Simulation summary

PBE predicts that Rh5B4 in P63/mmc (at 20 GPa) has a density of states within about 0.4 eV of the Fermi level of 0.305 states/eV per atom.